PBEsol on r2SCAN+rVV10 geometries gives an isolated slab with 8 metal-atom layers built from bulk P42/nmc HfO₂ in the (112) orientation (1 O replaced with 1 NH per face per 36 Å² surface unit cell, indices based on a 3.6 × 3.6 × 5.2 Å unit cell) (remark: not checked against measurements; it may have no barrier to the lower form; only metastable) a surface energy (mean of both faces, relative to the crystal and free NH3 and H2O at 0 K) of 2.06 J/m², an energy relative to the bulk monoclinic (P21/c) phase and free NH3 and H2O at 0 K of 720.6 meV per cation and an energy change from the bare film (per O replaced by NH, taking up NH3 and giving off H2O, negative if favorable) of 0.820 eV. optB88-vdW//rev-vdW-DF2 predicts that SiH₃CH₃* → CH₃* + SiH₃* on Mo(110) (remark: the same calculation in rev-vdW-DF2 missed its lab check; it probably has a faster way to split) has an activation barrier from the adsorbed reactant of 0.53 eV and an energy of the transition state relative to the gas-phase reactant of -1.35 eV. r2SCAN + T-matrix and Boltzmann transport gives O on P's site in zinc-blende BP [F-43m] (charge +1, no free-carrier scattering, 1e20 defects/cm³) (remark: this method missed its lab check on dopants that give free carriers) a lattice thermal conductivity at 200 K of 337 W/(m K), a lattice thermal conductivity at 400 K of 163 W/(m K) and a lattice thermal conductivity at 600 K of 116 W/(m K). PBEsol on HSE06 geometries predicts that Ir(Si) in alpha-quartz silica (charge +2, spin 1/2, about C2 symmetry, nucleus: Si with 4 O at 1.58 to 1.74 Å, 3.2 Å from the atom with the most spin, mean of 2 alike) (remark: the isotropic part lacks core polarization) has an isotropic ²⁹Si hyperfine coupling a of -5.81 MHz and an axial ²⁹Si hyperfine coupling b (A∥ = a + 2b) of -1.03 MHz. r2SCAN gives Li/Ta co-substituted wurtzite AlN with cation-site fractions of 16.7% Li and 16.7% Ta (unstressed, disorder represented by a single Al₃₂Li₈Ta₈N₄₈ quasirandom cell) a static permittivity perpendicular to c (at fixed strain) of 10.31 and a static permittivity along c (at fixed strain) of 22.15. r2SCAN ΔSCF on r2SCAN+rVV10 geometries predicts that an F atom (in F5Mo; bonded to Mo; 2.1 Å above the adsorbate-free surface's top heavy atom; one of 4 alike) of reacted MoF6 (split into F5H2MoN (with NH2 from the slab, with no bond to the surface) and F (on Si)) on β-Si₃N₄(0001) surface with 6.0 NH₂ and 6.0 NH groups per nm² (adsorption density 0.67 nm⁻²) (remark: not checked against measurements; other products may be lower) has an initial-state part of the F 1s shift (relative to F bonded to Mo in gaseous MoF6) of -2.81 eV. optB88-vdW//rev-vdW-DF2 gives the surface reaction SiClCH₂CHCH₂* → SiCH₂CHCH₂* + Cl* on the Si-terminated PtSi(011) surface (axes b < a < c) (remark: not checked against measurements) a reaction energy (each species adsorbed separately) of -0.11 eV. harmonic transition-state theory on rev-vdW-DF2 predicts that the surface reaction CH₃CHCH₂* → CH₃CHCH* + H* on the Si-terminated IrSi(011) surface (axes b < a < c) (remark: this method missed its lab check on barriers) has a log10 of the forward rate constant in s⁻¹ (200 °C) of 6.2, a log10 of the forward rate constant in s⁻¹ (300 °C) of 7.4, a log10 of the forward rate constant in s⁻¹ (400 °C) of 8.3, a log10 of the backward rate constant in s⁻¹ (300 °C, per site at unit coverages) of 8.2 and a log10 of the reaction probability per collision from the gas (300 °C) of -0.9. r2SCAN ΔSCF gives O on C's site next to a vacancy of C in 4H-SiC [P63mc] (4H polytype, charge +2, on the C site with 4 Si at 1.89 Å and the C site with 4 Si at 1.88 to 1.90 Å, atom: C with 4 Si at 1.85 to 1.92 Å, 3.0 Å from the defect) (remark: such values missed their lab check) a core-level C 1s binding-energy shift (relative to the same site in the perfect crystal) of 1.06 eV, a core-level C 1s binding-energy shift (relative to the mean over C's sites in the perfect crystal) of 1.03 eV, an initial-state part of the C 1s shift (relative to the same site in the perfect crystal) of 1.15 eV and a final-state (screening) part of the C 1s shift (relative to the same site in the perfect crystal) of -0.09 eV. ωB97X-D3(BJ) predicts that gaseous YOCl⁻ (doublet, anion of: chlorooxoyttrium) has a harmonic wavenumber (mode 1 of 3 in ascending order) of 137 cm-1, a harmonic wavenumber (mode 2 of 3 in ascending order) of 291 cm-1 and a harmonic wavenumber (mode 3 of 3 in ascending order) of 812 cm-1. r2SCAN gives Sn(In) in bixbyite indium(III) oxide [Ia-3, no. 206] (charge q = +1, host site In (CN 6, d(In–O) = 2.18 Å)) (remark: such values missed their lab check) an initial-state O 1s binding-energy shift from the perfect crystal (mean over 6 atoms 2.1 Å from the defect's centre) of 0.66 eV. BEEF-vdW on rev-vdW-DF2 geometries predicts that an ordered monolayer of the carboxylic acid C7H6O2 (R-COOH → RCOO* + H*, R = phenyl, H* on a surface anion) on alpha-phase Al₂O₃ with a clean exposed (0001) plane (5.11 molecules/nm², 2 per cell) (remark: not checked against measurements) has a reaction energy per molecule (from the uncoated surface and the gas, negative if favourable) of -2.11 eV. scalar-relativistic r2SCAN gives a pair of neutral C and Si atoms in vacuum (lowest-energy electronic solution found, interaction potential in units of the bare nucleus–nucleus Coulomb energy) (remark: not checked against measurements) a screening function (0.3 Å apart) of 0.228, a screening function (0.35 Å apart) of 0.185, a screening function (0.4 Å apart) of 0.150, a screening function (0.45 Å apart) of 0.122, a screening function (0.5 Å apart) of 0.100 and a screening function (0.6 Å apart) of 0.0692. harmonic transition-state theory on RPBE//rev-vdW-DF2 predicts that the reaction SiH2Cl* → SiH2* + Cl* on Si-terminated ZrSi2(021) (axes c < a < b) (remark: the barrier may be too low, as DFT didn't follow the whole path) has a log10 of the forward rate constant in s⁻¹ (200 °C) of 6.7, a log10 of the forward rate constant in s⁻¹ (300 °C) of 7.6, a log10 of the forward rate constant in s⁻¹ (400 °C) of 8.3 and a log10 of the backward rate constant in s⁻¹ (300 °C, per site at unit coverages) of 4.4. r2SCAN+rVV10 gives a surface O atom (bonded to Ga, Zn and In, and to Zn of the adsorbate; 1.9 Å below the adsorbate-free surface's top heavy atom) beside intact adsorbed ZnCl2 on pristine am-InGaZnO₄ surface (adsorption density 0.86 nm⁻²) (remark: one small patch, and a learned potential made the glass) a bond length O-Ga of 1.89 Å, a bond length O-Zn of 2.01 Å, a bond length O-In of 2.25 Å and a bond length O-Zn (to the adsorbate) of 2.07 Å. ωB97M-V//ωB97X-D3(BJ) gives cleavage of free IrO₂Cl⁺ into IrO₂ and Cl with the charge retained on the Cl fragment (remark: not checked against measurements) a dissociation energy at 0 K of 5.80 eV. CCSD(T)//ωB97X-D3(BJ) predicts that the gas-phase DEA process e⁻ + W(PF₃) → W + PF₃⁻ (remark: not checked against measurements; includes a large, rough spin-orbit shift; a ground state's spin is unsure) has a thermochemical threshold energy at 0 K of 1.31 eV. ωB97M-V/SMD//B3LYP-D4 predicts that the first transition state in the aqueous cleavage of the Si-O bond of Si(CH(CH3)2)(OH)2-OSiH3 (a cluster model of a low-k film or a silane's monolayer) by acid hydrolysis with H3O⁺ (3 further explicit waters, etchant at 1 mol/L, associative path; at this point: Si-O forms and 2 H transfers) has a Si-O Wiberg bond order (bond to the leaving group) of 0.47, an intrinsic atomic orbital charge on the central Si of 1.77 e, an intrinsic atomic orbital charge on the leaving O of -0.88 e and a Si-O Wiberg bond order (forming bond) of 0.33. r2SCAN+SOC predicts that Au3In [Pmmn] (with the a axis shorter than b) (remark: not checked against measurements) has an electron-phonon coupling constant λ of 0.688, a transport electron-phonon coupling constant λ_tr (along a) of 0.729, a transport electron-phonon coupling constant λ_tr (along b) of 0.796, a transport electron-phonon coupling constant λ_tr (along c) of 0.716 and a logarithmic average phonon energy ω_log of 5.24 meV. LAK on r2SCAN geometries gives an O atom (neighbours Ga at 1.89 Å (which has 5 O), In at 2.11 Å (4 O), In at 2.23 Å (6 O); 2.55 Å from the defect) at an O vacancy (charge +1; the missing O was bonded to 4 In; nearest metals In at 2.1 Å, In at 2.1 Å, In at 2.4 Å, In at 2.4 Å and Ga at 3.8 Å) in amorphous oxide of In and Ga in the atomic ratio 2:1 (remark: not checked against measurements; a learned potential made the glass; it may ionize in a larger cell) an isotropic ¹⁷O hyperfine coupling of -62.9 MHz, a principal ¹⁷O hyperfine value (smallest in size) of -52.5 MHz, a principal ¹⁷O hyperfine value (middle in size) of -52.6 MHz and a principal ¹⁷O hyperfine value (largest in size) of -83.6 MHz. r2SCAN with HSE06 band edges predicts that Cd on Ta's site in B-Ta2O5 [C2/c] (in the growth that favours it most, with chemical potentials relative to the elements of -2.02 eV for Cd and -8.07 eV for Ta) (remark: not checked against measurements) has a formation energy with Fermi level at valence band top (charge +3) of 2.51 eV, a formation energy with Fermi level at valence band top (charge +2) of 3.27 eV, a formation energy with Fermi level at valence band top (charge +1) of 4.10 eV, a formation energy with Fermi level at valence band top (charge 0) of 5.78 eV, a formation energy with Fermi level at valence band top (charge -1) of 7.39 eV and a formation energy with Fermi level at valence band top (charge -3) of 9.84 eV. a collision-limit estimate on r2SCAN-D4//PBE0-D3(BJ) predicts that the gas-phase reaction Hf(iBu)(NMe2)3 → Hf(NMe2)3 + iBu (remark: not checked against measurements) has a log10 of an upper bound on the high-pressure rate constant in s⁻¹ (200 °C) of -11.8, a log10 of an upper bound on the high-pressure rate constant in s⁻¹ (300 °C) of -6.2 and a log10 of an upper bound on the high-pressure rate constant in s⁻¹ (400 °C) of -2.2. scalar-relativistic r2SCAN predicts that a pair of neutral O and V atoms in vacuum (b = 0 trajectory on the lowest electronic state found, as a function of relative translational energy) (remark: not checked against measurements; r2SCAN's free V atom has a configuration that isn't the lowest in CCSD(T)) has a distance of closest approach (at 1 eV) of 1.186 Å, a distance of closest approach (at 3 eV) of 1.151 Å, a distance of closest approach (at 10 eV) of 1.062 Å, a distance of closest approach (at 30 eV) of 0.918 Å and a distance of closest approach (at 100 eV) of 0.726 Å. ωB97M-V/SMD//B3LYP-D4 gives the first transition state in the aqueous cleavage of the Si-N bond of Si(NH2)2F-NHSiH3 (a cluster model of silicon nitride) by H2O2 (keeping its O-O bond) (3 further explicit waters, etchant at 1 mol/L, associative path; at this point: Si-O forms) a Si-N Wiberg bond order (bond to the leaving group) of 0.79, an intrinsic atomic orbital charge on the central Si of 1.83 e, an intrinsic atomic orbital charge on the leaving N of -1.19 e and a Si-O Wiberg bond order (forming bond) of 0.15. r2SCAN gives an O atom (bonded to 1 In, 1 Ga and 1 Zn; 3.68 Å from the defect) at interstitial H (charge +1; as a hydroxyl; nearest metals In at 2.6 Å, In at 2.8 Å, In at 2.9 Å, In at 3.0 Å and Ga at 3.1 Å) in amorphous In-Ga-Zn oxide (In:Ga:Zn = 2:2:1) (remark: such values missed their lab check; a learned potential made the glass) a quadrupole coupling C_Q of ¹⁷O of 4.62 MHz and a field-gradient asymmetry η of 0.67. harmonic transition-state theory on RPBE//rev-vdW-DF2 gives C6* (chain) → 2 CCC* on Si-terminated Mo₃Si(110) (chain-C6: a chain of bare carbon atoms) (remark: a much lower path may exist) a log10 of the forward rate constant in s⁻¹ (200 °C) of -4.8, a log10 of the forward rate constant in s⁻¹ (300 °C) of -1.5, a log10 of the forward rate constant in s⁻¹ (400 °C) of 0.9 and a log10 of the backward rate constant in s⁻¹ (300 °C, per site at unit coverages) of 4.3. LAK on r2SCAN geometries predicts that an O atom (neighbours Zn at 1.93 Å (which has 3 O), Zn at 1.97 Å (4 O), Zn at 1.97 Å (4 O), In at 2.30 Å (6 O); 3.16 Å from the defect) at an O vacancy (charge +1; the missing O was bonded to 2 In and 3 Zn; nearest metals Zn at 1.9 Å, In at 2.2 Å, Zn at 2.4 Å, Zn at 2.6 Å and In at 2.6 Å) in amorphous oxide of In and Zn in the atomic ratio 1:1 (remark: a learned potential made the glass; it may ionize in a larger cell; this form is never the stable one in HSE06) has a net s spin on the atom (in its PAW sphere) of 0.004 electrons and a net p spin on the atom (in its PAW sphere) of 0.048 electrons. PBE0-D3(BJ)/SMD//B3LYP-D4 with no outer waters predicts that the aqueous conversion of [Cu(CH4N2S)(H2O)3]⁺ (distorted tetrahedral, singlet, ligand bound by 1 S) to [Cu(CH4N2S)(H2O)]⁺ (linear, singlet, ligand bound by 1 S) (balanced by liquid water; ligand, in any protonation state: thiourea) (remark: not checked against measurements) has a standard Gibbs energy change at 25 °C of -7.6 kJ/mol. HSE06-D3(BJ)//r2SCAN+rVV10 gives the etch step (*Si)GeH3 + H(g) → *Si• + GeH4(g) (H• breaking the last Ge-Si back bond, from the Ge side) on (111)-oriented silicon in which every top surface atom carries one H atom (in-plane cell area of 1.15 nm²) (remark: not checked against measurements) an adsorption energy before reaction (negative if bound) of 0.01 eV, a reaction energy (from the separated reactants to the separated products) of -0.66 eV, a reaction energy (from the separated reactants to the adsorbed products, before desorption) of -0.95 eV and a desorption energy of the gaseous product of 0.29 eV. ωB97X-D3(BJ) predicts that gaseous P(O)H2⁺ (singlet, cation of: dihydridooxophosphorus) has a harmonic wavenumber (mode 1 of 6 in ascending order) of 748 cm-1, a harmonic wavenumber (mode 2 of 6 in ascending order) of 792 cm-1, a harmonic wavenumber (mode 3 of 6 in ascending order) of 1126 cm-1, a harmonic wavenumber (mode 4 of 6 in ascending order) of 1405 cm-1, a harmonic wavenumber (mode 5 of 6 in ascending order) of 2464 cm-1 and a harmonic wavenumber (mode 6 of 6 in ascending order) of 2529 cm-1. ωB97M-V/C-PCM//B3LYP-D4 gives the wet-etch step in which HF and H₃O⁺ in water jointly break the In-O bond of the In₂O₃ cluster model In(OH)F(H₂O)-OIn(OH)₂(H₂O) (3 additional explicit water molecules, 1 M preassociated etchant, incoming ligand binds to the metal first) (remark: this method missed its lab check; the metal has fewer neighbors than in many solids, so may react far more easily than its film; the metal may hold too few waters; ωB97M-V's barriers on metals are below measured ones; forms with a further bridge, which can be much lower, were left out) a Gibbs energy barrier at 25 °C (largest rise from the reactants or any minimum reached first) of 43.3 kJ/mol and a log10 of the Eyring rate per bond in s⁻¹ (25 °C, 1 mol/L of preassociated etchant) of 5.2. ωB97M-V/SMD//B3LYP-D4 predicts that the attack of HF₂⁻ on Si(OH)₃-CH₂SiH₃ (a cluster representing SiC or SiCO) with Si–C cleavage in water (2 extra explicit H2O, [etchant] = 1 M, associative pathway) (remark: this method missed its lab check) has an electronic energy of the reactant complex relative to the separated reactants of -50.6 kJ/mol, an electronic energy of the first transition state relative to the separated reactants (Si-F forms) of -6.0 kJ/mol, an electronic energy of the intermediate relative to the separated reactants (adduct) of -27.8 kJ/mol, an electronic energy of the second transition state relative to the separated reactants (Si-C breaks and H transfer) of 94.5 kJ/mol and an electronic energy of the product complex relative to the separated reactants of -136.1 kJ/mol.